TiTa5C3 in R3, Mo_Ta (site 2 of 3), substitution level 1/20 by mBEEF => electronic density of states near the Fermi level (within about 0.4 eV) 0.417 states/eV per atom
(001)-oriented K2NiF4-type K2CoF4 surface in I4/mmm, 6.5 Å slab by GGA-PBEsol => net magnetization 0.4 μ_B/atom